Simulation summary

O interstitial in an electrode/dielectric/electrode stack of amorphous HfO$_{2}$ between TiN(001), within the electrode, d = 3.2 Å from interface 1, 8.6×10¹³ cm^-2 by r²SCAN (remark: one site in one model; not checked against measurements) -> formation energy with the electron reservoir at the electrode Fermi level and O$_{2}$ molecules as the atomic reservoir 1.59 eV
amorphous In$_{2}$O$_{3}$, O atom (bonded to 4 In; 3.09 Å from the defect) at an O vacancy (charge +2; the missing O was bonded to 3 In; nearest metals In at 2.5 Å, In at 2.9 Å, In at 3.2 Å, In at 3.6 Å and In at 3.8 Å) by HSE06 on r2SCAN geometries (remark: such values missed their lab check; a learned potential made the glass; includes a lasting rearrangement of the glass) -> C_Q(¹⁷O) 1.88 MHz
the gas-phase dissociation Ir(OH)2⁻ → Ir(OH) + OH⁻ by ωB97M-V//ωB97X-D3(BJ) (remark: not checked against measurements) -> fragmentation energy at 0 K 4.09 eV
amorphous SiO$_{2}$ surface bearing 4.1 OH groups per nm², inhibitor layer of hexafluoroacetylacetone (enol) (bound by Hhfac + OH* → C5HO2F6* + H2O), 1.45 nm² supercell by rev-vdW-DF2//r2SCAN+rVV10 (remark: r2SCAN+rVV10 missed its lab check on layers' densities and losses; one patch of a glass that a learned potential made; the full layer is unfavourable at 200 °C and 100 Pa; the slab has a lower form; this layer may not form) -> differential adsorption reaction energy per molecule, 2.1 → 2.8 molecules/nm² (negative = exothermic) 0.60 eV, differential adsorption reaction energy per molecule, 2.8 → 3.4 molecules/nm² (negative = exothermic) 1.19 eV